First-principles data

| compound | symmetry | theory | remark | formation energy [eV per atom] |
|---|---|---|---|---|
| AuNi4 | C2/m | HSE06 hybrid DFT | - | 0.00 |
| PPt5Ti | P4/mmm | PET-OMat-S (machine-learned potential) | - | -0.70 |
| Au7Pd2 | P-31m | PET-OMat-S (machine-learned potential) | - | -0.07 |
| GeRh2Sb | Pmc21 | SOGGA11 | - | -0.63 |
| Cu3Pt2Rh | P4/mmm | MACE-MPA-0 (machine-learned potential) | - | -0.04 |
| PdRuV6 | Pm-3 | DFT (PBEsol) | - | -0.22 |
| GeSi3WZr | P4mm | HSE06 hybrid DFT | - | -0.28 |
| Mg2Mn2S3Se | R3m | SOGGA | not the ground state | -0.79 |
| AuCu4Sn3 | Pmm2 | PET-OMAD-S (machine-learned potential) | - | 0.00 |
| Al2Ga2N3P | Cm | SOGGA | - | -0.61 |
| Mg2N4TaV | P2/m | SevenNet-0 (machine-learned potential) | - | -1.08 |
| LaCu4In | Cmmm | r²SCAN+SOC | - | -0.22 |
| AgAuLa2 | R3m | PET-MAD-S 1.6 (machine-learned potential) | - | -0.43 |
| GaGeSb2 | R-3m | optB88-vdW | - | 0.09 |
| BiBr6CsLi2 | R-3 | SevenNet-0 (machine-learned potential) | - | -1.42 |
| Ag3C3N3STe2 | Cm | PBEsol+D3(BJ) | doubtful: it includes the strain energy of another functional's geometry | 0.53 |